Computed values

HgMgSe2 (space group Pmc21) (+3.6% biaxial strain in the (001) plane, other dimensions held) was studied in HSE06 hybrid DFT (remark: without LO-TO splitting), where its highest Γ-point phonon frequency equals 251 cm⁻¹.